Simulation summary

amorphous Al2O3 with 7.2 F per nm², with adsorbed HCl, coverage 0.90 per nm², intact; r2SCAN+rVV10 (remark: one small patch, and a learned potential made the glass; the surface is metastable, as it has a lower form; a bond of the surface opens); shortest bond from adsorbate Cl to surface Al 2.48 Å; shortest hydrogen bond (Cl-H···F, from the adsorbate's H to the acceptor) 1.54 Å; largest change in Cl-H bond length on adsorption 0.080 Å
surface-bound Ta(CH3C(CH2)CH3)Cl4 on Al3Ta(110) with aluminum termination; rev-vdW-DF2 (remark: some starts fell apart, so it may be short-lived); shortest bond from adsorbate Cl to surface Al 2.35 Å; longest Ta-C bond length within the adsorbate 2.22 Å; longest C-C bond length within the adsorbate 1.52 Å; longest Ta-Cl bond length within the adsorbate 2.52 Å
atomic Cl adsorbed on Al-terminated θ-CuAl2(001) precovered with 13.7 O per nm², 1.46 nm² cell; rev-vdW-DF2 (remark: the surface itself rearranges; the layer rearranges into a lower form than its reference; the layer has a lower arrangement that the search missed; may include a further rebuilding of the surface); shortest bond from adsorbate Cl to surface Al 2.36 Å